First-principles data

Q: What does ωB97M-V/SMD//B3LYP-D4 give for the third transition state in the aqueous cleavage of the In-O bond of In(OH)2(H2O)-OIn(OH)2(H2O) (a cluster model of In2O3) by acetic acid (3 further explicit waters, etchant at 1 mol/L, a path on which the metal first binds the new group; at this point: In-O breaks)?
A: The Wiberg bond index of the In–O bond to the leaving group is 0.09, the intrinsic atomic orbital (IAO) charge on the In center is 1.53 e and the intrinsic atomic orbital (IAO) charge of the departing oxygen is -0.91 e.

Q: What does ωB97M-V/SMD//B3LYP-D4 give for the fourth transition state in the aqueous cleavage of the In-O bond of In(OH)2(H2O)-OSi(OH)3 (a cluster model of a silicate of In) by HF2⁻ (3 further explicit waters, etchant at 1 mol/L, a path on which the metal first binds the new group; at this point: In-O breaks)?
A: The Wiberg bond index of the In–O bond to the leaving group is 0.06, the intrinsic atomic orbital (IAO) charge on the In center is 1.60 e and the intrinsic atomic orbital (IAO) charge of the departing oxygen is -0.90 e.